MgSnF6 (#225) by MS0 => ΔEf -2.94 eV atom⁻¹
Mg3PtAl3Ge2 (#189) by r²SCAN+rVV10 => ΔEf -0.49 eV atom⁻¹
Na3Ag2F4Br (#8) by r²SCAN+D3(BJ) => ΔEf -1.99 eV atom⁻¹
TiCr2SiC4 (#156) by optPBE-vdW => ΔEf 0.09 eV atom⁻¹